Simulation summary

Q: What does DFT (PBEsol) give for Cr_Bi (site 1 of 2) in bismuth tantalate in P-1, No. 2 (on 1 of 4 sublattice sites)?
A: The net spin magnetization integrated over the cell is 3 μ_B.

Task: estimate the hybrid DFT (HSE06) result for neutral As_i in CsMg2Cd2As3 in Pmmm, No. 47 (32-atom supercell) (remark: doubtful).
Answer: net spin magnetization integrated over the cell 0.000 μ_B and highest spin magnetic moment among all atomic sites 0.000 μ_B

Q: What does r2SCAN+D3(BJ)-ATM give for neutral Sc_Br in Fr2ScTlBr6 in Fm-3m, No. 225 (30-atom supercell)?
A: The net spin magnetization integrated over the cell is 4 μ_B and the highest spin magnetic moment among all atomic sites is 1.089 μ_B.

Task: estimate the r2SCAN+D4 result for a neutral P vacancy (4-fold site) in Na3Ca3InP4 in P63mc (44-atom cell) (remark: doubtful: the moment doesn't fit the electron count, so bands are partly filled on this k-mesh).
Answer: net spin magnetization integrated over the cell 0.775 μ_B and highest spin magnetic moment among all atomic sites 0.032 μ_B

Task: estimate the r2SCAN+rVV10 result for neutral V_Br in TlGeF2Br in P-1, No. 2 (30-atom supercell).
Answer: net spin magnetization integrated over the cell 1 μ_B and highest spin magnetic moment among all atomic sites 0.116 μ_B

Q: What does SOGGA give for Na_Sr in SrBi2O4 in C2/m, No. 12 (on 1 of 4 sublattice sites)?
A: The net spin magnetization integrated over the cell is 0.998 μ_B and the highest spin magnetic moment among all atomic sites is 0.304 μ_B.

Q: What does WC give for Nb substituting for Si (site 2 of 2) in alpha-Si3N4 in P31c (1 in 24)?
A: The net spin magnetization integrated over the cell is 1 μ_B.

Q: What does DFT (r2SCAN) give for Ca2Ni2OF11 in P1, No. 1 (middle one of the dopant pairs) (remark: doubtful)?
A: The net spin magnetization integrated over the cell is 2 μ_B, the highest spin magnetic moment among all atomic sites is 0.869 μ_B and the pair interaction energy E_int (negative values indicate attraction) is -2.464 eV.

Q: What does PBEsol+D3 give for K_Ca in alpha-calcium fluoride (25% K doping)?
A: The net spin magnetization integrated over the cell is 1 μ_B and the highest spin magnetic moment among all atomic sites is 0.123 μ_B.

Q: What does r2SCAN+rVV10 give for Ga substituting for Sn in RbCrSnSe4 in Pm (1 in 4)?
A: The net spin magnetization integrated over the cell is 11 μ_B and the highest spin magnetic moment among all atomic sites is 3.007 μ_B.

Q: What does DFT (PBEsol) give for Sb_Ge in Li2SnGeS4 in Cm, No. 8 (on 1 of 4 sublattice sites)?
A: The net spin magnetization integrated over the cell is 1 μ_B and the highest spin magnetic moment among all atomic sites is 0.159 μ_B.

Q: What does DFT (r2SCAN) give for Nb_In in zincblende indium antimonide in F-43m, No. 216 (on 1 of 16 sublattice sites)?
A: The net spin magnetization integrated over the cell is 2 μ_B and the highest spin magnetic moment among all atomic sites is 1.444 μ_B.

Q: What does r2SCAN+rVV10 give for neutral Vac_V in CsVN2 in Fd-3m, No. 227 (32-atom supercell)?
A: The net spin magnetization integrated over the cell is 5 μ_B and the highest spin magnetic moment among all atomic sites is 0.463 μ_B.

Task: estimate the DFT (PBEsol) result for neutral Li_i in MgZn7S4Se4 in P3m1, No. 156 (48-atom supercell) (remark: doubtful).
Answer: net spin magnetization integrated over the cell 0.369 μ_B and highest spin magnetic moment among all atomic sites 0.016 μ_B

Q: What does hybrid DFT (HSE06) give for S substituting for Se (next to 2 Sn and 1 V) in a sheet of VSnSe4 (6.25% S)?
A: The net spin magnetization integrated over the cell is 5 μ_B and the highest spin magnetic moment among all atomic sites is 1.588 μ_B.

Q: What does DFT (r2SCAN) give for Si_P (site 1 of 2) in Ba3In2P4 in C2/c, No. 15 (on 1 of 16 sublattice sites)?
A: The net spin magnetization integrated over the cell is 1 μ_B and the highest spin magnetic moment among all atomic sites is 0.347 μ_B.